Formula & Space group & Case & Method & Remark & ¹⁴N isotropic hyperfine coupling constant [MHz] & ¹⁴N anisotropic hyperfine constant b (A∥ = a + 2b) [MHz] & e²Qq/h (¹⁴N) [MHz] & Site spin magnetisation (Voronoi-cell integration) [electrons] \\
\hline
beta-Si3N4 & P63/m & C on Si's site, charge -3, spin 1/2, about C1 symmetry, nucleus: N with 1 C at 1.45 Å and 2 Si at 1.74 Å, 1.45 Å from the atom with the most spin & PBEsol on HSE06 geometries & this charge is never the stable one & -3.63 & 3.80 & -2.79 & 0.083 \\